DFT results

When interstitial Be at the core of the 90° Shockley partial dislocation with Ga core atoms in cubic GaAs in F-43m (Burgers vector 1/6⟨112⟩, line along ⟨110⟩, glide plane (111), core structure: glide set, with the double-period reconstruction, one defect per 16.0 Å of line) is calculated with DFT-r2SCAN (remark: not checked against measurements; includes the potential of a charged line, which depends on the cell), the core-site defect level (+2/0) above bulk E<sub>v</sub> is 0.63 eV.

When Mg substituting for Si at the C-core basal-plane 90° Shockley partial in hexagonal SiC in P6<sub>3</sub>mc (4H polytype, Burgers vector 1/3⟨1-100⟩, line along ⟨11-20⟩, glide plane (0001), core structure: glide set, with the double-period reconstruction, one defect per 12.3 Å of line) is calculated with HSE06 on r2SCAN geometries (remark: not checked against measurements), the -1/-2 charge-state transition energy in the bulk crystal, away from the dislocation, referenced to the bulk valence band edge is 1.15 eV.

When Mn on Si's site at the perfect screw dislocation in Si in Fd-3m (Burgers vector 1/2⟨110⟩, line along ⟨110⟩, core structure: glide set, reconstructed with a double period, one defect per 15.4 Å of line) is calculated with DFT-r2SCAN (remark: not checked against measurements), the +1/0 charge-state transition energy in the bulk crystal, away from the dislocation, referenced to the bulk valence band edge is 0.17 eV and the 0/-1 charge-state transition energy in the bulk crystal, away from the dislocation, referenced to the bulk valence band edge is 0.51 eV.

When Na interstitial at the a+c mixed threading dislocation core in hexagonal GaN in P6<sub>3</sub>mc (Burgers vector b = 1/3⟨11-23⟩, ξ ∥ [0001], glide plane (1-100), most stable core structure found, defect spacing of 10.4 Å along the dislocation line) is calculated with DFT-r2SCAN (remark: not checked against measurements), the core-site defect level (+1/-1) above bulk E<sub>v</sub> is 1.37 eV.

We ran DFT-r2SCAN on Cu substituting for In at the P core of the full 60° dislocation in cubic InP in F-43m (Burgers vector 1/2⟨110⟩, line along ⟨110⟩, glide plane (111), core structure: glide set, with a 5/7 ring and a single period, one defect per 16.7 Å of line) (remark: not checked against measurements; includes the potential of a charged line, which depends on the cell) and found that its core-site defect level (+2/0) above bulk E<sub>v</sub> is 0.75 eV.

We ran DFT-r2SCAN on Si on P's site at the Ga core of the perfect 60° dislocation in GaP in F-43m (Burgers vector 1/2⟨110⟩, line along ⟨110⟩, glide plane (111), core structure: glide set, with a 5/7 ring and a single period, one defect per 15.4 Å of line) (remark: not checked against measurements) and found that its 0/-1 charge-state transition energy in the bulk crystal, away from the dislocation, referenced to the bulk valence band edge is 0.08 eV.